Calculated properties

Task: estimate the ωB97M-V/SMD//B3LYP-D4 result for the first transition state in the aqueous cleavage of the Si-O bond of Si(OSiH3)2(NH2)-OSiH3 (a cluster model of silicon oxynitride) by F⁻ (3 further explicit waters, etchant at 1 mol/L, associative path; at this point: Si-F forms).
Answer: Si-O Wiberg bond order (bond to the leaving group) 0.69, intrinsic atomic orbital charge on the central Si 1.86 e, intrinsic atomic orbital charge on the leaving O -1.01 e and Si-F Wiberg bond order (forming bond) 0.19

Task: estimate the ωB97M-V/SMD//B3LYP-D4 result for the second transition state in the aqueous cleavage of the Si-O bond of Si(OH)3-OSiH3 (a cluster model of SiO2) by HF with HCl (3 further explicit waters, etchant at 1 mol/L, its parts already together, associative path; at this point: H transfer).
Answer: Si-O Wiberg bond order (bond to the leaving group) 0.45, intrinsic atomic orbital charge on the central Si 1.92 e and intrinsic atomic orbital charge on the leaving O -0.91 e

Q: What does ωB97M-V/SMD//B3LYP-D4 give for the second intermediate in the aqueous cleavage of the Si-O bond of SiF3-OSi(OH)3 (a cluster model of SiO2) by acid hydrolysis with H3O⁺ (3 further explicit waters, etchant at 1 mol/L, associative path; at this point: adduct)?
A: The Si-O Wiberg bond order (bond to the leaving group) is 0.66, the intrinsic atomic orbital charge on the central Si is 2.02 e and the intrinsic atomic orbital charge on the leaving O is -1.02 e.

Q: What does ωB97M-V/SMD//B3LYP-D4 give for the second transition state in the aqueous cleavage of the Si-O bond of SiF3-OB(OH)3⁻ (a cluster model of borosilicate glass) by HF (3 further explicit waters, etchant at 1 mol/L, associative path; at this point: H transfer)?
A: The Si-O Wiberg bond order (bond to the leaving group) is 0.64, the intrinsic atomic orbital charge on the central Si is 2.05 e and the intrinsic atomic orbital charge on the leaving O is -0.82 e.

Task: estimate the ωB97M-V/SMD//B3LYP-D4 result for the fourth transition state in the aqueous cleavage of the Si-O bond of Si(OH)2F-OSiH3 (a cluster model of SiO2) by water (helped by H3PO4) (3 further explicit waters, etchant at 1 mol/L, associative path; at this point: Si-O breaks).
Answer: Si-O Wiberg bond order (bond to the leaving group) 0.19, intrinsic atomic orbital charge on the central Si 1.96 e and intrinsic atomic orbital charge on the leaving O -0.87 e

Task: estimate the ωB97M-V/SMD//B3LYP-D4 result for the first transition state in the aqueous cleavage of the Si-O bond of Si(OH)3-OH by H3PO4 (3 further explicit waters, etchant at 1 mol/L, associative path; at this point: Si-O forms).
Answer: Si-O Wiberg bond order (bond to the leaving group) 0.75, intrinsic atomic orbital charge on the central Si 1.91 e, intrinsic atomic orbital charge on the leaving O -0.91 e and Si-O Wiberg bond order (forming bond) 0.25

Task: estimate the ωB97M-V/SMD//B3LYP-D4 result for the first intermediate on the reaction profile for Si-O bond breaking in water with HF as the etchant (SiO₂ represented by the Si(OSiH₃)(OH)F-OSiH₃ cluster) (3 further explicit waters, etchant at 1 mol/L, associative path; at this point: adduct).
Answer: Si-O Wiberg bond order (bond to the leaving group) 0.69, intrinsic atomic orbital charge on the central Si 1.95 e and intrinsic atomic orbital charge on the leaving O -1.02 e

Q: What does ωB97M-V/SMD//B3LYP-D4 give for the fourth intermediate in the aqueous cleavage of the Si-O bond of SiF3-OSi(OH)3 (a cluster model of SiO2) by water (helped by NH3) (3 further explicit waters, etchant at 1 mol/L, associative path; at this point: adduct)?
A: The Si-O Wiberg bond order (bond to the leaving group) is 0.32, the intrinsic atomic orbital charge on the central Si is 1.94 e and the intrinsic atomic orbital charge on the leaving O is -0.86 e.

Task: estimate the ωB97M-V/SMD//B3LYP-D4 result for aqueous Si(OCH3)2(CH=CH2)-OCH3 (reactant state, dash marks the bond to be attacked).
Answer: Si-O Wiberg bond order (bond to the leaving group) 0.72, intrinsic atomic orbital charge on the central Si 1.81 e, intrinsic atomic orbital charge on the leaving O -0.77 e, HOMO energy -10.245 eV and LUMO energy (may be a diffuse state) 1.066 eV

Task: estimate the ωB97M-V/SMD//B3LYP-D4 result for the first transition state in the aqueous cleavage of the Si-O bond of SiH2(OH)-OSiH3 (a cluster model of hydrogen silsesquioxane) by HF with H3O⁺ (3 further explicit waters, etchant at 1 mol/L, its parts already together, associative path; at this point: Si-F forms and 3 H transfers).
Answer: Si-O Wiberg bond order (bond to the leaving group) 0.69, intrinsic atomic orbital charge on the central Si 1.35 e, intrinsic atomic orbital charge on the leaving O -1.01 e and Si-F Wiberg bond order (forming bond) 0.20

Task: estimate the ωB97M-V/SMD//B3LYP-D4 result for the first intermediate in the aqueous cleavage of the Si-O bond of SiF3-OSi(OH)F2 (a cluster model of SiO2) by water (3 further explicit waters, in pure water, associative path; at this point: adduct).
Answer: Si-O Wiberg bond order (bond to the leaving group) 0.66, intrinsic atomic orbital charge on the central Si 2.06 e and intrinsic atomic orbital charge on the leaving O -1.03 e

Task: estimate the ωB97M-V/SMD//B3LYP-D4 result for the intermediate in the aqueous cleavage of the Si-O bond of Si(OSi(OH)3)F2-OSi(OH)3 (a cluster model of SiO2) by H3PO4 (3 further explicit waters, etchant at 1 mol/L, associative path; at this point: adduct).
Answer: Si-O Wiberg bond order (bond to the leaving group) 0.67, intrinsic atomic orbital charge on the central Si 1.98 e and intrinsic atomic orbital charge on the leaving O -1.02 e

Q: What does ωB97M-V/SMD//B3LYP-D4 give for the third transition state in the aqueous cleavage of the Si-O bond of SiF3-OSi(OH)3 (a cluster model of SiO2) by HF with acetic acid (3 further explicit waters, etchant at 1 mol/L, its parts already together, associative path; at this point: H transfer)?
A: The Si-O Wiberg bond order (bond to the leaving group) is 0.43, the intrinsic atomic orbital charge on the central Si is 1.99 e and the intrinsic atomic orbital charge on the leaving O is -0.89 e.

Task: estimate the ωB97M-V/SMD//B3LYP-D4 result for the transition state in the aqueous cleavage of the Si-O bond of Si(CH3)3-OSiH3 (a cluster model of a low-k organosilicate) by water (helped by NH4⁺) (3 further explicit waters, etchant at 1 mol/L, direct path with no adduct; at this point: Si-O forms, Si-O breaks and H transfer).
Answer: Si-O Wiberg bond order (bond to the leaving group) 0.21, intrinsic atomic orbital charge on the central Si 1.51 e, intrinsic atomic orbital charge on the leaving O -0.90 e and Si-O Wiberg bond order (forming bond) 0.45

Task: estimate the ωB97M-V/SMD//B3LYP-D4 result for the first intermediate in the aqueous cleavage of the Si-O bond of Si(OSiH3)(OH)F-OSiH3 (a cluster model of SiO2) by acid hydrolysis with H3O⁺ (3 further explicit waters, etchant at 1 mol/L, associative path; at this point: adduct).
Answer: Si-O Wiberg bond order (bond to the leaving group) 0.70, intrinsic atomic orbital charge on the central Si 1.93 e and intrinsic atomic orbital charge on the leaving O -1.02 e

Task: estimate the ωB97M-V/SMD//B3LYP-D4 result for the third intermediate in the aqueous cleavage of the Si-O bond of Si(OSiH3)2(OH)-OSiH3 (a cluster model of SiO2) by water (3 further explicit waters, in pure water, associative path; at this point: adduct).
Answer: Si-O Wiberg bond order (bond to the leaving group) 0.32, intrinsic atomic orbital charge on the central Si 1.88 e and intrinsic atomic orbital charge on the leaving O -0.85 e